Computed values

With LC-ωPBE, we obtain for a C₃≡Si• defect near the nitrided SiO2/4H-SiC interface on the (0001) and (000-1) faces (0.7 Å into the 4H-SiC from interface 1, the Si face, (0001), of 4H-SiC against nitrided SiO2, total charge 0, reaction: Si• + HF → Si-F + H) (remark: one path at one site in one model; not checked against measurements) an energy of the transition state relative to the neutral dangling bond alone and HF in the gas of 1.17 eV and a reaction energy from separated reactants to separated products of -0.61 eV.
Calculations on a Si dangling bond (backed by two Si and one O) near the interface of HfO2 on Si(001) (0.4 Å into the Si from interface 1, the upper (001) face of Si against HfO2, total charge 0, reaction: Si• + HF → Si-F + H) with RPBE (remark: one path at one site in one model; the released atom ends up bonded, not free; an end point may not be fully relaxed; more than one step, with one saddle converged; not checked against measurements) yield an energy of the transition state relative to the neutral dangling bond alone and HF in the gas of 0.73 eV.
Calculations on an In dangling bond (backed by two P and one O) near the interface of Al2O3 on In-terminated InP(001) (0.4 Å into the InP from interface 2, the lower cation-terminated (001) face of InP against Al2O3, total charge 0, reaction: among the atoms of In• + HF, a step that breaks In-O, In-O, Al-O and O-H and forms In-O, In-O, In-O and O-H) with r2SCAN+rVV10 (remark: one path at one site in one model; a more direct path may be much lower; not checked against measurements) yield an energy of the transition state relative to the neutral dangling bond alone and HF in the gas of 0.15 eV.
Calculations on an O₂Si-back-bonded Si dangling bond near the SiO2/Si(110) interface (1.4 Å into the amorphous SiO2 from interface 1, total charge 0, reaction: Si• + HF → Si-F + H) with HSE06 (remark: one path at one site in one model; the released atom ends up bonded, not free; more than one step, with one saddle converged; not checked against measurements) yield an energy of the transition state relative to the neutral dangling bond alone and HF in the gas of 0.23 eV.
With RPBE, we obtain for a Ge dangling bond back-bonded to three Ge atoms near the GeO2/Ge(001) interface (0.9 Å into the Ge from interface 1, total charge 0, reaction: Ge• + HF → Ge-F + H) (remark: one path at one site in one model; a route with other bond changes is lower; may include a change elsewhere in the stack; not checked against measurements) an energy of the transition state relative to the neutral dangling bond alone and HF in the gas of 2.26 eV.
With RPBE, we obtain for a Si dangling bond (backed by two Si and one Ge, a model of the Pb1 centre) near the interface of SiO2 on pseudomorphic Si0.75Ge0.25(001) with the in-plane lattice constant of Si (1.0 Å into the Si0.75Ge0.25 from interface 1, total charge 0, reaction: Si• + HF → Si-F + H) (remark: one path at one site in one model; a route with other bond changes is lower; an end point may not be fully relaxed; more than one step, with one saddle converged; not checked against measurements) an energy of the transition state relative to the neutral dangling bond alone and HF in the gas of 2.01 eV.
Calculations on a N3≡Ga• dangling bond near the SiO2/GaN polar-face interfaces (0.7 Å into the GaN from interface 1, the Ga face, (0001), of GaN against SiO2, total charge 0, reaction: among the atoms of Ga• + HF, a step that breaks N-Ga, Ga-F and O-H and forms Ga-H, Ga-F and Ga-O) with r2SCAN+rVV10 (remark: one path at one site in one model; a more direct path may be much lower; more than one step, with one saddle converged; not checked against measurements) yield an energy of the transition state relative to the neutral dangling bond alone and HF in the gas of 0.28 eV.
With HISS, we obtain for dangling bond on a silicon atom with two Si and one O nearest neighbors, in the vicinity of the HfSiO4/Si(001) interface (0.6 Å into the Si from interface 2, the lower (001) face of Si against HfSiO4, total charge 0, reaction: Si• + HF → Si-F + H) (remark: one path at one site in one model; the released atom ends up bonded, not free; an end point may not be fully relaxed; more than one step, with one saddle converged; not checked against measurements) an energy of the transition state relative to the neutral dangling bond alone and HF in the gas of 1.22 eV.
With HISS, we obtain for a Si dangling bond (backed by three Si, a centre of the Pb family) near the interface of Si2N2O layer on Si(001) (0.8 Å into the Si from interface 1, total charge 0, reaction: Si• + HF → Si-F + H) (remark: one path at one site in one model; the released atom ends up bonded, not free; an end point may not be fully relaxed; not checked against measurements) an energy of the transition state relative to the neutral dangling bond alone and HF in the gas of 1.34 eV, an energy of the final state relative to the neutral dangling bond alone and HF in the gas of -0.78 eV and a reaction energy from separated reactants to separated products of 0.47 eV.
With RPBE, we obtain for a Ga DB (As_2O back-bonded) near Al2O3/GaAs(001) with Ga termination (0.8 Å into the GaAs from interface 1, the upper cation-terminated (001) face of GaAs against Al2O3, total charge 0, reaction: Ga• + HF → Ga-F + H) (remark: one path at one site in one model; the released atom ends up bonded, not free; not checked against measurements) an energy of the transition state relative to the neutral dangling bond alone and HF in the gas of 0.67 eV and a reaction energy from separated reactants to separated products of 0.63 eV.
Calculations on a Ga dangling bond with two As and one O back-bond near the Al2O3/cation-terminated In0.5Ga0.5As(001) interface (0.5 Å into the In0.5Ga0.5As from interface 2, the lower cation-terminated (001) face of In0.5Ga0.5As against Al2O3, total charge 0, reaction: among the atoms of Ga• + HF, a step that breaks In-As, In-F, Al-O and O-H and forms Ga-F, In-H and Al-F) with HISS (remark: one path at one site in one model; a more direct path may be much lower; not checked against measurements) yield an energy of the transition state relative to the neutral dangling bond alone and HF in the gas of 0.33 eV.
With LC-ωPBE, we obtain for a Si dangling bond (backed by one Ge, one O and one Si) near the interface of HfO2/SiO2 on Si0.75Ge0.25(001) strained to Si (0.6 Å into the Si0.75Ge0.25 from interface 1, the upper (001) face of Si0.75Ge0.25 against SiO2, total charge 0, reaction: Si• + HF → Si-F + H) (remark: one path at one site in one model; the released atom ends up bonded, not free; an end point may not be fully relaxed; not checked against measurements) an energy of the transition state relative to the neutral dangling bond alone and HF in the gas of 1.33 eV, an energy of the final state relative to the neutral dangling bond alone and HF in the gas of -0.84 eV and a reaction energy from separated reactants to separated products of -0.20 eV.